Computed values

[r2SCAN+rVV10] adsorbate-free Si(001)-(2×1), reaction GeH3Cl(g) → GeH3* + Cl* (dissociative adsorption; the two halves go to facing atoms of two dimer rows) at whichever two nearby dimer atoms give the lowest path (bare Si and bare Si), 2.36 nm² cell (remark: the saddle may be that of another motion): R(Ge-Si) in the transition-state geometry, new bond = 3.71 Å, R(Cl-Si) in the transition-state geometry, new bond = 2.41 Å, TS bond length of the Ge–Cl bond that is cleaved = 2.24 Å, lower bound on the imaginary frequency of the transition state = 29 cm-1